First-principles data

crystal & symmetry & method & hull distance [meV per atom] & cohesive energy E$_{c}$ [eV/atom] & ρ [g/cm^3] & heat of formation with spin-orbit effects included [eV/atom] \\
\hline
PdRa$_{2}$H$_{6}$ & Cmce, no. 64 & r²SCAN & 0.0 & 2.85 & 6.58 & -0.510 \\